V$_{4}$CrCo (P4/mmm) | PET-OMat-S (machine-learned potential) (remark: without LO-TO splitting) | top optical phonon 316 cm⁻¹
ordered Hf$_{0.5}$Zr$_{1.5}$C (P$\bar{3}$m1), nitrogen replacing carbon (next to 6 Zr), site fraction 1/12 | DFT-PBEsol | substitution energy -2.2 eV
Pd$_{2}$Si (P31m), rhenium replacing silicon (site 2 of 2), site fraction 1/9 | HISS | density of states within about 0.4 eV of the Fermi level 0.207 states/eV per atom
Zr$_{3}$Co$_{4}$Ge$_{4}$ (Immm) | hybrid DFT (HSE06) | energy of formation -0.5 eV per atom
Au$_{3}$In$_{3}$Sb (11$\bar{2}$0) (R$\bar{3}$), 8.3-Å-thick slab | r2SCAN+D3(BJ)-ATM (remark: doubtful: it includes the strain energy of another functional's geometry) | surface energy 0.4 J/m²
Ti$_{3}$In, film, in (001) orientation,, thickness ≈ 10 Å, indexed as {10-10} in the underlying hexagonal cell, Tl substituted for the outermost In | DFT (LDA) | density of states within about 0.2 eV of the Fermi level 1.138 states/eV per atom
AgCu$_{4}$F$_{8}$ (C2/m), neutral vacant fluorine site (site 2 of 3), 26-atom host supercell | r2SCAN+rVV10 | density of states within about 0.4 eV of the Fermi level 0.336 states/eV per atom | spin polarisation near the Fermi level -99.91 % | net spin moment of the cell 5 μB | largest spin moment on one atom 0.641 μB
MgPtAs (F-43m), (110) surface, 6.4 Å film | DFT (LDA) | work function 4.3 eV